Calculated properties

Crystal; System; Theory; Remark; log10 of the number of reactions per bond per second at 400 °C when equilibrated with the gas at 1 bar; log10 of the number of reactions per bond per second at 900 °C when equilibrated with the gas at 1 bar
MgAl2O4 (amorphous); reaction Mg-O + HF → Mg-F + H-O of one molecule with one Mg-O bond, site: one bond selected for low TS energy, length: 1.96 Å, attacked Mg neighbours: 5 O, leaving O neighbours: 2 Al + 1 Mg, angles to the bond at O: 109°, 133°; transition-state theory on r2SCAN+rVV10; "not checked against measurements; a learned potential made the glass; other bonds change too; the search is unsure in glasses with a metal; rough, as the saddle's unstable mode wasn't resolved; the attacked bond doesn't fully break; no tunnelling or back reaction"; 8.0; 6.9